Calculations on a Si atom (in Cl4Si2; bonded to 3 Cl and Si) of the adsorbed product of the step O-H* + O-Si(SiCl3)Cl2* → (O)2Si(SiCl3)Cl* + HCl (earlier: Si2Cl6 binds at O-H and loses Cl as HCl; SiCl3 = trichlorosilyl) on OH-terminated amorphous InGaZnO<sub>4</sub> (6.9 OH nm⁻²) (surface coverage 0.86 nm⁻²) with r2SCAN ΔSCF on r2SCAN+rVV10 geometries (remark: not checked against measurements; one small patch, and a learned potential made the glass; the surface is metastable, as it has a lower form; the product may have lower forms) yield a chemical shift ΔE<sub>b</sub> of the silicon 2p3/2 binding energy relative to silicon bonded to 3 chlorine atoms and to silicon in Si<sub>2</sub>Cl<sub>6</sub> vapour of -1.37 eV, an initial-state Si 2p3/2 CLS vs. Si with 3 Cl and one Si as nearest neighbors in Si<sub>2</sub>Cl<sub>6</sub> vapor of -0.55 eV and a final-state contribution to the Si 2p3/2 core-level shift relative to Si bonded to 3 Cl and Si in gas-phase Si<sub>2</sub>Cl<sub>6</sub> of -0.82 eV.
With DFT (r2SCAN), we obtain for Cl on Al's site in Al3Zr (I4/mmm) (the 4d Al site, D023 structure) a relaxation volume in a 200-site supercell of 7.3 Å3, a d<sub>min</sub>(defect–Al) of 2.72 angstrom, a displacement of the Cl defect atom from its site center of 0.47 angstrom and a Bader net charge of the chlorine atom forming the defect of -0.96 e.
Calculations on tetragonal (P42/nmc) ZrO2 with La on 6.25% of the cation sites and compensating vacancies on 1.56% of the O sites (stress-free, one quasi-random Zr30La2O63 cell) with DFT (r2SCAN) (remark: not checked against measurements) yield a smallest pseudocubic lattice constant of 5.132 angstrom, an intermediate pseudocubic lattice parameter of 5.132 angstrom and a pseudocubic long-axis length of 5.249 angstrom.
With RPBE//rev-vdW-DF2, we obtain for N<sub>2</sub>(a) → 2 N(a) over Mo(321) a reaction barrier measured from the adsorbed reactant of 0.23 eV and an E<sub>TS</sub> − E(gas-phase reactant) of -0.76 eV.
With r2SCAN+rVV10, we obtain for a freestanding (010)-oriented HfO<sub>2</sub> thin film 6 cation layers thick, cut from the ferroelectric orthorhombic Pca2_1 phase (polar axis along c, 1 HCl adsorbed on each surface per 26 Å² cell) (remark: not checked against measurements; sensitive to the arrangement of H) an abs. face-to-face vacuum-level offset of 0.00 eV and an ionisation potential shift relative to the clean slab (measured from the bulk valence band maximum, averaged over the two faces) of 0.68 eV.
With DFT (r2SCAN), we obtain for an In atom (with a share of the trapped electrons; neighbours O at 2.03, 2.18, 2.18 and 2.39 Å; nearest metal In at 2.83 Å; 1.65 Å from the defect) at an O vacancy (charge 0; the missing O was bonded to 3 In; nearest metals In at 1.6 Å, In at 2.0 Å, In at 2.3 Å, In at 3.6 Å and In at 3.6 Å) in In-Zn-O in the amorphous phase (In:Zn at. ratio 2:1) (remark: such values missed their lab check, which had only other elements; a learned potential made the glass; it may ionize in a larger cell) a ¹¹⁵In quadrupolar coupling constant C_Q of -242 MHz and a quadrupolar asymmetry of 0.46.
Calculations on conversion of the ring species cyclo[CCHCH(O)CHCH]* to cyclo[CCCH(O)CHCH]* with release of H* onto Ir(211) with harmonic transition-state theory on rev-vdW-DF2 (remark: this method missed its lab check on barriers) yield a log10(k<sub>1</sub>/s⁻¹), forward step, T = 200 °C of 7.2, a log10(k<sub>1</sub>/s⁻¹), forward step, T = 300 °C of 8.3, a log10(k<sub>1</sub>/s⁻¹), forward step, T = 400 °C of 9.1 and a log10 of the backward rate constant in site⁻¹ s⁻¹ at 300 °C and unit coverages of 4.5.
Calculations on wurtzite Al<sub>0.75</sub>Sc<sub>0.25</sub>N with silicon substituted on 6.25% of cation sites and a compensating cation-vacancy concentration of 2.08% of cation sites ((0001) film, in-plane biaxial strain -3%, a single quasi-random Al<sub>32</sub>Sc<sub>12</sub>Si<sub>3</sub>N<sub>48</sub> configuration) with DFT-LDA (remark: not checked against measurements) yield an open-circuit LA velocity along c, v<sub>L</sub>^D of 9.59 km s⁻¹.
Calculations on a near-interfacial V_O center in the Al<sub>2</sub>O<sub>3</sub> (amorphous)/β-Ga<sub>2</sub>O<sub>3</sub>(-201) stack (at a depth of 3.4 Å in amorphous Al<sub>2</sub>O<sub>3</sub> from interface 2, 3-fold coordinated by Al) with HISS (remark: one site in one model; a nearby site is lower; a lower state of another sort isn't counted; a lower structure may be missing; the same calculation in HSE06 missed its lab check) yield a U_eff = E(q+1) + E(q−1) − 2E(q) at q = +1 of -0.83 eV.
With RPBE//r2SCAN+rVV10, we obtain for the etch step (*O)SiF3 + CF2(g) → SiF3-CF2-*O (CF2 inserting into the Si-O back bond; once the site has reacted with 2 HF) on α-cristobalite SiO2(101) with 4.9 F per nm² (1.63 nm² cell) (remark: not checked against measurements) an energy of adsorption before reaction (negative = favourable) of -0.07 eV and a ΔE (separated reactants → product) of -0.50 eV.
Calculations on nitrogen-doped polar orthorhombic Hf<sub>0.5</sub>Zr<sub>0.5</sub>O<sub>2</sub> (space group Pca2_1), N on 3.12% of anion sites, compensating V_O on 1.56% of O sites (Hf<sub>16</sub>Zr<sub>16</sub>O<sub>61</sub>N<sub>2</sub> SQS (one configuration), (001) film, in-plane strain +2% biaxial, single domain, long axis labelled 1, polarization axis labelled 3 with its sense taken from the fluorite parent) with r2SCAN+rVV10 (remark: not checked against measurements) yield a d33,f (clamped film, out-of-plane) of -4.82 pm/V.
Calculations on PtAl<sub>2</sub> (#225) (0.2 at.% Al-rich) with r2SCAN + dilute-defect thermodynamics (remark: this method missed its lab check on diffusion in compounds) yield a sum of effective vacancy formation energy and migration energy for diffusion via Al vacancies at 300 °C of 3.60 eV, an effective activation energy for divacancy-mediated diffusion at 300 °C (formation + migration) of 4.21 eV, a Q<sub>eff</sub> (300 °C, Al interstitial, formation + migration) of 1.42 eV and a Q<sub>eff</sub> (300 °C, Pt interstitial, formation + migration) of 4.07 eV.
With B2GP-PLYP-D3(BJ)//ωB97X-D3(BJ), we obtain for the gas-phase dissociative ionization e⁻ + Zr(tBu)Cl3 → Zr(tBu)Cl2 + Cl⁺ + 2 e⁻ (remark: not checked against measurements) a thermochemical onset at 0 K of 18.03 eV.
Calculations on a Cl atom (bonded to 3 Ru of the surface) of the adsorbed product of the step TiCl4 → TiCl3* + Cl* on Ru(0001)-(2×2) with 0.25 ML of O in hcp sites (surface coverage 0.99 nm⁻²) with PBEsol ΔSCF on r2SCAN+rVV10 geometries (remark: not checked against measurements; the product may have lower forms) yield a ΔBE(Cl 2p3/2) vs. Cl bonded to Ti in TiCl<sub>4</sub>(g) (adsorbate-free surface work function Φ added) of -2.00 eV.
Calculations on the gas-phase dissociative ionization e⁻ + BH3(thf) → BH2(thf) + H⁺ + 2 e⁻ (thf: tetrahydrofuran) with r2SCAN-D4//ωB97X-D3(BJ) (remark: not checked against measurements) yield a thermochemical onset at 0 K of 17.70 eV.
Calculations on the reaction MeSO3H → O3SMe* + H* (by O-H scission; MeSO3H = methanesulfonic acid) on pristine Cu(111) (cell footprint 0.88 nm²) with optB88-vdW//r2SCAN+rVV10 (remark: not checked against measurements) yield an energy of the adsorbed products relative to the separated reactants, with surface annealing of -1.20 eV.
With scalar-relativistic MP2, we obtain for the isolated neutral Ca–La diatomic system (lowest state found, referenced to the free atoms) (remark: not checked against measurements; less sure, as one determinant describes the pair poorly) an E<sub>int</sub> at R = 2.2 Å of 2.923 eV, an E<sub>int</sub> at R = 2.4 Å of 1.852 eV and an E<sub>int</sub> at R = 2.8 Å of 0.743 eV.
Calculations on gaseous PH(OMe) (name: hydrido(methoxo)phosphorus) with ωB97M-V//ωB97X-D3(BJ) yield a P 3p AO contribution to the ionized MO (vertical ionization) of 81 %, an O 2p AO contribution to the ionized MO (vertical ionization) of 17 % and an RMS radius of the vertically ionized orbital of 1.5 angstrom.
Calculations on a Ga DB backed by three N atoms near the interface of SiO<sub>2</sub> with the polar faces of Al<sub>0.25</sub>Ga<sub>0.75</sub>N (0.6 Å into the Al0.25Ga0.75N from interface 1, the metal face, (0001), of Al0.25Ga0.75N against SiO2, total charge 0, reaction: Ga• + H2 → Ga-H + H) with RPBE (remark: one path at one site in one model; the H2 is bound to the site; the released atom ends up bonded, not free; not checked against measurements) yield an initial-state energy relative to the isolated neutral dangling bond and gas-phase H<sub>2</sub> of 0.11 eV, a transition-state energy relative to the isolated neutral dangling bond and gas-phase H<sub>2</sub> of 1.14 eV, an E<sub>FS</sub> relative to neutral DB + H<sub>2</sub>(g) of 0.34 eV and a reaction energy at infinite separation of reactants and products of 1.52 eV.
Calculations on the gas-phase dissociative electron attachment e⁻ + SnMe2F2 → SnMe2F + F⁻ with r2SCAN-D4//ωB97X-D3(BJ) (remark: not checked against measurements) yield a thermochemical onset at 0 K of 1.85 eV.
Calculations on the reaction Ti(N(CH3)2)3(Cp)* + H* → Ti(N(CH3)2)3* + CpH* on Al-terminated γ-TiAl(110) with harmonic transition-state theory on RPBE//rev-vdW-DF2 (remark: may include the slab's own magnetism; the program warned about an electronic state; only an estimate, as no saddle converged) yield a log10 of the site-normalized forward rate constant in s⁻¹ at unit coverages, 200 °C of -11.0, a log10 of the site-normalized forward rate constant in s⁻¹ at unit coverages, 300 °C of -6.7, a log10 of the site-normalized forward rate constant in s⁻¹ at unit coverages, 400 °C of -3.7 and a log10 of the backward rate constant in site⁻¹ s⁻¹ at 300 °C and unit coverages of -8.5.
With ωB97M-V//ωB97X-D3(BJ), we obtain for the gas-phase dissociative electron attachment e⁻ + InMe(OiPr) → InMe + OiPr⁻ (remark: not checked against measurements) a thermochemical onset at 0 K of 0.17 eV.
With ωB97X-D3(BJ), we obtain for the gas-phase reaction HfCp2Cl2 + cyclo[OSiH2OSiH2] → Hf(OSiH2OSiH2Cl)Cp2Cl (second reactant: a molecular model of a siloxane ring of two Si; surface modeled: silica) a bond length r(Hf–Cl) (reactant 1, reacting bond) of 2.41 angstrom, a Hf–Cl Mayer bond order in the first reactant (reacting bond) of 1.03, a Hirshfeld stockholder charge of the first reactant's hafnium atom of 0.51 e, a r(Si-O) for the reacting bond of reactant 2 of 1.68 angstrom, a Mayer bond order of the second reactant's reacting silicon–oxygen bond of 1.06 and a Hirshfeld atomic charge of Si at the reaction center in reactant 2 of 0.5 e.
With rev-vdW-DF2, we obtain for CHCCHCO adsorbate on CoSi<sub>2</sub>(111), Si-terminated (remark: this method missed its lab check) a surface binding energy of the adsorbate, E<sub>b</sub> (negative if bound) of -3.16 eV and a formation energy relative to CH<sub>4</sub>(g), H<sub>2</sub>O(g) and H<sub>2</sub>(g) of 5.42 eV.
Calculations on an isolated pair of neutral O and Co atoms (lowest electronic state found, spin-unrestricted) with scalar-relativistic r2SCAN yield a number of unpaired electrons (n<sub>α</sub> − n<sub>β</sub>) at r = 0.4 Å of 3, a number of unpaired electrons (n<sub>α</sub> − n<sub>β</sub>) at r = 0.45 Å of 3, a number of unpaired electrons (n<sub>α</sub> − n<sub>β</sub>) at r = 0.5 Å of 3, a number of unpaired electrons (n<sub>α</sub> − n<sub>β</sub>) at r = 0.6 Å of 3, a number of unpaired electrons (n<sub>α</sub> − n<sub>β</sub>) at r = 0.7 Å of 3 and a number of unpaired electrons (n<sub>α</sub> − n<sub>β</sub>) at r = 0.8 Å of 3.
With r2SCAN+rVV10, we obtain for an F atom (bonded to Xe) of intact adsorbed XeF2 on am-Al<sub>2</sub>O<sub>3</sub> with a surface F concentration of 7.2 at./nm² (surface coverage 0.90 nm⁻²) (remark: one small patch, and a learned potential made the glass; the surface is metastable, as it has a lower form; at best metastable, as a reacted form is lower) a d(F–Xe) of 1.93 angstrom and a vertical position with respect to the top non-H surface atom prior to adsorption of 1.8 angstrom.
Calculations on the etch reaction AlF3(s) + THF(g) → AlF3(THF)(g) of bulk solid phase of AlF<sub>3</sub> (R-3c) with r2SCAN+rVV10 yield an overall reaction energy, normalized per atom removed of 1.62 eV.
With LAK + Boltzmann transport with a constant mean free path, we obtain for TiAs<sub>2</sub> (#58) (after r2SCAN structural relaxation, unit cell with c < a < b) (remark: the same calculation in r2SCAN missed its lab check; so anisotropic that a polycrystal's value can lie far from the mean) a Hall carrier concentration n<sub>H</sub> at 295 K (from the magnitude of the mean R<sub>H</sub>) of 0.386 ×10²² cm⁻³ and a Hall mobility μ<sub>H</sub> at 295 K per nanometer of mean free path of 2.66 cm²/Vs.
Calculations on the V<sub>O</sub> defect in rutile TiO<sub>2</sub> (#136) (charge +1, spin 1/2, about Cs symmetry, nucleus: O with 3 Ti at 1.87 to 2.05 Å, 2.05 Å from the atom with the most spin) with PBEsol on HSE06 geometries (remark: the defect's images may have set the spin's place; its structure isn't quite that of the measured centre) yield a ¹⁷O Fermi contact term of 3.44 MHz, a ¹⁷O anisotropic hfi parameter (A∥ − a)/2 of -1.15 MHz, a ¹⁷O quadrupolar coupling constant C<sub>Q</sub> of 1.40 MHz and a ∫(ρ↑ − ρ↓) dV over the atom's Voronoi cell of 0.010 electrons.
Calculations on the gas-phase reaction W(C6H6)(CO)3 → W(CO)3 + C6H6 with a collision-limit estimate on ωB97M-V//PBE0-D3(BJ) (remark: not checked against measurements) yield a maximum possible log10 k∞ at 200 °C, k∞ in s⁻¹ of -17.9, a maximum possible log10 k∞ at 300 °C, k∞ in s⁻¹ of -11.5 and a maximum possible log10 k∞ at 400 °C, k∞ in s⁻¹ of -7.0.
Calculations on LaIr<sub>2</sub>Ge<sub>2</sub> (#129) (r2SCAN-relaxed structure) with PBEsol + Boltzmann transport with a constant mean free path (remark: not checked against measurements) yield a three-axis-averaged transverse orbital Δρ/ρ(0) at Bℓ = 100 T nm (ℓ the mean free path) of 0.77 %, a three-axis-averaged transverse orbital Δρ/ρ(0) at Bℓ = 1000 T nm (ℓ the mean free path) of 35 %, a longitudinal Lorentz-force magnetoresistance Δρ/ρ<sub>0</sub> (three-axis mean, B × mean free path = 100 T nm) of 0.28 % and a longitudinal Lorentz-force magnetoresistance Δρ/ρ<sub>0</sub> (three-axis mean, B × mean free path = 1000 T nm) of 5.9 %.
Calculations on substitutional Hf at a top-layer Al site of the Al/Ir-terminated IrAl(110) surface with r2SCAN+rVV10 on rescaled rev-vdW-DF2 geometries (remark: the same calculation in rev-vdW-DF2 missed its lab check on pure metals) yield a substitution energy of Hf for Al relative to bulk Hf and bulk Al of -0.44 eV and an E<sub>seg</sub> (vs. equivalent site 4.4 Å deep, negative when this site is preferred) of -0.81 eV.